Q: What does r2SCAN meta-GGA give for MgZnPtO$_4$ in Imma?
A: The C11 is 233 GPa, the C12 is 95.7 GPa, the C13 is 119 GPa, the C22 is 339 GPa, the C23 is 134 GPa and the C33 is 215 GPa.

Q: What does r2SCAN meta-GGA give for Ba$_{13}$Ca$_2$ in P$\bar{1}$?
A: The C24 is -1.2 GPa, the C25 is 1.1 GPa, the C26 is 2.5 GPa, the C34 is 0.4 GPa, the C35 is -3.4 GPa and the C36 is -0.3 GPa.

Task: estimate the r²SCAN+rVV10 result for Cu(O$_2$)F in C222$_1$.
Answer: C11 61.0 GPa, C12 25.8 GPa, C13 62.2 GPa, C22 316 GPa, C23 68.3 GPa and C33 135 GPa

Q: What does r²SCAN+rVV10 give for AgInSe2 in Pna21?
A: The C44 is 11.6 GPa, the C55 is 10.1 GPa and the C66 is 11.9 GPa.

Task: estimate the r2SCAN meta-GGA result for V3Sb4 in C2/m.
Answer: C46 12.5 GPa

Q: What does r2SCAN meta-GGA give for Hf2Ir3Pt3 in Pmmm?
A: The C44 is 186 GPa, the C55 is 183 GPa and the C66 is 184 GPa.

Task: estimate the r2SCAN meta-GGA result for Y$_4$RhSe$_2$S in P2/m.
Answer: C11 118 GPa, C12 49.0 GPa, C13 50.9 GPa, C22 133 GPa, C23 53.7 GPa and C33 119 GPa

Task: estimate the r²SCAN+rVV10 result for AgCuS$_6$ in C2/m.
Answer: C11 37.5 GPa, C12 19.3 GPa, C13 13.2 GPa, C22 95.1 GPa, C23 0.4 GPa and C33 40.9 GPa

Q: What does r²SCAN+U give for GeVO$_4$ in Cmmm?
A: The C44 is 145 GPa, the C55 is 178 GPa and the C66 is 75.5 GPa.

Q: What does r2SCAN meta-GGA give for V2W2Mo3 in C2/m?
A: The C46 is -5.5 GPa.

Q: What does r²SCAN+U give for CaMg$_6$VO$_8$ in P4/mmm?
A: The C11 is 308 GPa, the C12 is 78.6 GPa, the C13 is 83.9 GPa, the C33 is 317 GPa, the C44 is 121 GPa and the C66 is 124 GPa.

Q: What does r2SCAN meta-GGA give for TiMn$_2$B$_4$ in Immm?
A: The C44 is 224 GPa, the C55 is 226 GPa and the C66 is 242 GPa.